Simulation summary

| Formula | Case | Theory | Remark | ΔE_bulk of the parent phase relative to the m-phase (P21/c) [meV per cation] |
|---|---|---|---|---|
| unsupported (001) nanosheet comprising 6 cationic layers of orthorhombic Pca21-HfO2 | polar axis c, with 1 × (O²⁻ added on the positive face and O²⁻ taken off on the negative face) per 26 Å² cell, faces named by its polarization as cut | r2SCAN+rVV10 | not checked against measurements | 44.8 |
| isolated slab with 5 metal-atom layers built from bulk P42/nmc ZrO2 in the (101) orientation | top and bottom surfaces each with 3 NH3 added per 45 Å², Miller indices of the 3.6 × 3.6 × 5.2 Å cell | r2SCAN on r2SCAN+rVV10 geometries | not checked against measurements | 79.8 |